Computed values

[harmonic transition-state theory on rev-vdW-DF2] C2H5(ads) → CH3(ads) + CH2(ads) on mixed-terminated (Al/Ru) RuAl(110) (remark: this method missed its lab check on barriers): log10 of the forward rate constant in s⁻¹ at 200 °C = 2.1, log10 of the forward rate constant in s⁻¹ at 300 °C = 4.2, log10 of the forward rate constant in s⁻¹ at 400 °C = 5.6, log10 of the backward rate constant in site⁻¹ s⁻¹ at 300 °C and unit coverages = 3.7
[RPBE on r²SCAN geometries] iridium monosilicide (space group Pnma, orthorhombic), osmium impurity atoms dissolved, rich limits from the elemental reference phases or the onset of spontaneous vacancy formation, neglecting secondary compound phases (remark: the same calculation in r2SCAN missed its lab check; this route is in doubt): equilibrium E_a for Ir-vacancy-assisted diffusion from the ground-state site, Ir-rich = 4.33 eV, equilibrium activation energy Q for diffusion via Ir vacancies in the Si-rich limit, measured from its lowest-energy site = 3.01 eV
[r²SCAN+rVV10] Al(100) surface carrying 6.3 adsorbed iodine atoms per nm², with no termination before adsorption, 1.27 nm² surface cell (remark: a rebuilt layer, which a real surface needn't reach): Bader charge before modification (mean), lifted surface Al bonded to 1 added I = 0.00 e, avg. d(Al–Al) of intact backbonds before modification (lifted surface Al bound to 1 added I) = 2.820 Å, Al–Al distance following modification, averaged over the intact back bonds of a lifted surface Al carrying 1 added I = 2.708 Å
[r²SCAN on r²SCAN+rVV10 geometries] hydroxylated hexagonal La2O3(0001) surface at a coverage of 10.0 OH nm⁻², N atom (in C12H29N3Ta; bonded to C and Ta; accepting an H bond from O) of the adsorbed product of the step O-H* + Ta(NtBu)(NEt2)3 → O-Ta(NtBu)(NEt2)2* + HNEt2, surface coverage 0.83 nm⁻² (remark: one of several forms of this termination; the surface is metastable, as it has a lower form; the product may have lower forms): Q_Bader of N (ground state) = -1.34 e
[harmonic transition-state theory on RPBE//rev-vdW-DF2] loss of the acetylacetonate ligand from Al(acac)Cl2* giving AlCl2* + acac* on Al-terminated Ni2Al3(10-11), acac: acetylacetonate (remark: DFT didn't follow the whole path): log10 of the forward rate constant in s⁻¹ at 200 °C = 3.1, log10 of the forward rate constant in s⁻¹ at 300 °C = 4.9, log10 of the forward rate constant in s⁻¹ at 400 °C = 6.2, log10 of the backward rate constant in site⁻¹ s⁻¹ at 300 °C and unit coverages = 5.9, log10 of the probability of reaction per surface impingement from the gas at 300 °C = -5.9
[HSE06] wurtzite AlN (space group P63mc), Ge on Al's site next to Zr on Al's site, charge -1, spin 1/2, about Cs symmetry, nucleus: N with 3 Al at 1.86 to 1.90 Å and 1 Ge at 2.00 Å, 2.95 Å from the atom with the most spin: a_iso(¹⁴N) = 1.42 MHz, dipolar hyperfine coupling T of ¹⁴N (A∥ = A_iso + 2T) = 0.93 MHz, ¹⁴N nuclear quadrupole coupling constant = 0.90 MHz, η = 0.29, atomic spin population (Voronoi partitioning) = 0.028 electrons, s-orbital spin population in the atom's PAW sphere = 0.001 electrons
[ωB97X-D3(BJ)] WOF4 + HBr → WOBrF3 + HF TS (protolysis, gas phase), reaction path with spin multiplicity 1: d(W–F) of the breaking bond = 2.09 Å, breaking-bond W-F MBO = 0.51, d(H–Br) of the breaking bond = 1.73 Å, breaking-bond H-Br MBO = 0.47, W-Br distance (forming bond) = 2.76 Å, Mayer bond order between the bond-forming W and Br atoms = 0.51
[r²SCAN+rVV10] O_i near the a-HfO2/1L-MoS2 interface, 0.1 Å into the monolayer MoS2 from interface 1, bonded to 1 S at charge 0, bonded to 1 H + 1 Hf at charge -2 (remark: one site in one model; the defect moves or rebonds away from this site; the same calculation in HSE06 missed its lab check): energy separation from the monolayer MoS2 VBM up to the (0/-2) transition level = 1.21 eV